Within HSE06 on r²SCAN geometries, an O atom (bonded to 1 In, 1 Ga and 1 Zn; 3.88 Å from the defect) at an O vacancy (charge 0; the missing O was bonded to 1 Ga and 3 Zn; nearest metals Ga at 1.5 Å, Zn at 1.5 Å, Zn at 2.6 Å, Zn at 2.7 Å and Ga at 3.6 Å) in a-InGaZnO4 (remark: such values missed their lab check; a learned potential made the glass) is found to have a ¹⁷O quadrupolar coupling constant C_Q of 5.44 MHz.